CeLaTa$_2$S$_2$ [P4mm, no. 99] was studied in SevenNet-l3i5 (machine-learned potential), where its cell volume per atom equals 24 Å3/atom.